binary-encounter-Bethe (BEB) theory on Hartree-Fock orbitals with an ωB97M-V threshold predicts that gaseous Al(O2CH)2 (name: bis(formato)aluminium) (remark: this method missed its lab check) has a peak value of the total electron ionisation cross-section Q_ion of 10.9 Å².